Calculated properties

Sr3LaTaAl3O12 in Amm2 by WC → density of states within about 0.4 eV of the Fermi level 0.420 states/eV per atom